DFT results

HSE12 gives the (110) surface plane of tetragonal MgHgSe2 (magnesium mercury selenide) in I-42d, #122 (10.6 Å film) an ionization potential of 6.51 eV.
HSE gives monoclinic FePd2Ni6 intermetallic in C2/m, #12 (remark: doubtful: it includes the strain energy of another functional's geometry) a formation energy of -0.18 eV per atom.
HSE gives the (311) surface plane of cubic RhCo3 intermetallic in Pm-3m, #221 (4.3 Å film) a calculated band gap of 0.00 eV.
r2SCAN+rVV10 predicts that a neutral vanadium monovacancy in tetragonal VNi intermetallic in P4/nmm, #129 (32-atom cell, Ni-rich) has a formation energy of 2.75 eV.
GGA-PBEsol predicts that Mo substituting for Ti (site 2 of 2) in D024 TiPd3 in P63/mmc (1 in 12) has a density of states within about 0.4 eV of the Fermi level of 0.605 states/eV per atom.
HSE predicts that neutral Au on the Mg site (site 2 of 5) in tetragonal Mg12AuIn3 intermetallic in P4/mmm, #123 (32-atom cell, from the pure elements) (remark: doubtful: it includes the strain energy of another functional's geometry) has a formation energy of -0.75 eV.
r2SCAN+rVV10 predicts that the (110) surface plane of tetragonal Ti3WIr2 intermetallic in P4/mmm, #123 (8.8 Å film) has a work function of 4.57 eV.
r²SCAN gives monoclinic Y4InGaO (yttrium indium gallium oxide) in Pm, #6 a formation energy of -1.34 eV per atom.
SOGGA predicts that a neutral F vacancy (site 5 of 6) in a sheet of CaSb2F12 (30-atom cell) has a calculated widest gap near the Fermi level of 2.165 eV and a calculated gap between filled and empty levels of 0.732 eV.
GGA-PBEsol predicts that NiRh2S4 in Fd-3m has a density of states within about 0.4 eV of the Fermi level of 0.586 states/eV per atom.
r2SCAN+rVV10 predicts that trigonal CoAuCuSn3 intermetallic in P-3m1, #164 has a volume of 18.9 Å³ per atom.
GGA-PBEsol gives a (100) film of HfRhPtIn (about 8 Å thick, with Tl for the outermost In) a mean distance to the nearest neighbour of 2.743 Å, a height between the outermost atoms of 7.189 Å and a distance from a replaced site to the nearest atom of the rest of the film of 2.935 Å.
r²SCAN predicts that a neutral Rh-on-Ir antisite (site 1 of 2) in Y2Ir4RhB4 in Fmmm (33-atom cell) has a mean outward shift of the defect site's first shell of neighbours of 0.001 Å and a largest shift of a host atom of 0.007 Å.
DFT-LDA gives monoclinic TaCo intermetallic in P21/m, #11 a density of states within about 0.4 eV of the Fermi level of 0.715 states/eV per atom.
DFT-LDA gives the (101) surface plane of tetragonal Sc4Co intermetallic in I4/m, #87 (5.9 Å film) (remark: doubtful: it includes the strain energy of another functional's geometry) a surface energy of 1.27 J/m².
PET-MAD-S 1.6 (machine-learned potential) gives the (11-20) surface plane of rhombohedral Mg4RhAu2Ag intermetallic in R-3m, #166 (9.1 Å film) a surface energy of 1.10 J/m².